crystal	symmetry	system	method	electronic DOS in a window of about ±0.2 eV centered on the Fermi energy [states/eV per atom]
orthorhombic Pt$_5$Rh$_6$Ta(010) surface	Cmmm	film thickness 11.6 Å	HSE06	0.789